First-principles data

We ran DFT (PBE) on a substitutional Br impurity at the Cl site (Br_Cl) in a sheet of zirconium chloronitride (ZrNCl) (1 of 8 replaced) and found that its theoretical widest band gap in the vicinity of the Fermi level is 1.851 eV and its theoretical E_gap (HOMO-LUMO) is 1.851 eV.